Within MACE-MPA-0 (machine-learned potential), rhombohedral InAl<sub>3</sub>O<sub>6</sub> in R3 is found to have a c<sub>44</sub> of 98.89 GPa, a maximum zone-centre vibrational frequency of the computational cell of 691.9 cm⁻¹, a Hill-averaged Poisson ratio of 0.272, a longitudinal sound speed in the polycrystalline material of 8.345 km/s, an aggregate shear-wave velocity V<sub>S</sub> of 4.672 km/s and a Θ<sub>D</sub> (elastic) of 725.9 K. rhombohedral In<sub>2</sub>Ga<sub>5</sub>P<sub>7</sub> in R3m was studied in PET-OMat-S (machine-learned potential), where its c<sub>44</sub> equals 36.80 GPa. rhombohedral ScSbSeTe<sub>2</sub> in R3m was studied in PET-OMAD-S+D3(BJ) (machine-learned potential), where its c<sub>44</sub> equals 42.63 GPa and its Hill-averaged Poisson ratio equals 0.240. rhombohedral ScGa<sub>2</sub>AlO<sub>6</sub> in R3 was studied in MACE-MPA-0 (machine-learned potential), where its c<sub>44</sub> equals 78.51 GPa, its maximum zone-centre vibrational frequency of the computational cell equals 663.7 cm⁻¹, its formation energy referenced to the R3 phases of Ga<sub>3</sub>AlO<sub>6</sub> and Sc<sub>3</sub>AlO<sub>6</sub> equals 13.94 meV atom⁻¹, its Hill-averaged Poisson ratio equals 0.300, its longitudinal sound speed in the polycrystalline material equals 7.748 km/s and its aggregate shear-wave velocity V<sub>S</sub> equals 4.140 km/s.